Computed values

A15 V$_3$Ir (Pm$\bar{3}$n, cubic), [110], [001] shear strain component = +1.5% | LDA | energy relative to the unstrained cell 0.975 meV/atom | shear stress 1.636 GPa
orthorhombic calcium zirconium oxide, +1.6% equibiaxial strain in (010) | rigid-ion Morse (force field) | energy relative to the unstrained cell 8.144 meV/atom | mean in-plane stress, positive in tension 6.124 GPa
AgCuInGaSe4 (I-4), +1% biaxial strain in the (100) plane | PBEsol | energy relative to the unstrained cell 0.812 meV/atom | mean in-plane stress, positive in tension 0.578 GPa
Sr$_5$CaO$_6$ (C2/m, monoclinic), -1% equibiaxial strain in (010) | rigid-ion Morse (force field) | energy relative to the unstrained cell 1.566 meV/atom | mean in-plane stress, positive in tension -1.547 GPa
TiVN$_2$ (C2/m, monoclinic), under uniaxial strain of -0.75% in the [001] direction | CHGNet 0.3.0 (machine-learned potential) | energy relative to the unstrained cell 0.195 meV/atom | uniaxial stress, positive in tension -0.868 GPa
Mg2PN3 (Cmc21), +2.4% uniaxial strain along [010] | PBEsol | energy relative to the unstrained cell 3.840 meV/atom | uniaxial stress, positive in tension 4.876 GPa
NbF4 (I4/mmm), +2% biaxial strain in the (001) plane | r2SCAN+D3(BJ) | energy relative to the unstrained cell 10.49 meV/atom | mean in-plane stress, positive in tension 6.063 GPa
Cd$_4$HgO$_5$ (C2/m, monoclinic), +3.6% equibiaxial strain in (001) | PBEsol | energy relative to the unstrained cell 15.64 meV/atom | mean in-plane stress, positive in tension 4.971 GPa
Mg6SnO8 (Fm-3m), +1.5% biaxial strain in the (001) plane | MACE-MPA-0 (machine-learned potential) | energy relative to the unstrained cell 3.001 meV/atom | mean in-plane stress, positive in tension 2.861 GPa
WMoO6, sheet, -1% biaxial strain in its plane | SevenNet-0 (machine-learned potential) | energy relative to the unstrained cell 2.390 meV/atom | mean in-plane stress, positive in tension -2.151 N/m
InAl$_3$BAs$_5$ (R3m, rhombohedral), [11$\bar{2}$0], [1$\bar{1}$00] shear strain component = +1.5% | r2SCAN (remark: doubtful: the k-mesh, or the interpolation on it, may be too coarse) | energy relative to the unstrained cell 0.508 meV/atom | shear stress 0.532 GPa
AgCu$_2$In$_5$ (Cm, monoclinic), -1.6% equibiaxial strain in (001) | HSE12 | energy relative to the unstrained cell 3.472 meV/atom | mean in-plane stress, positive in tension -1.392 GPa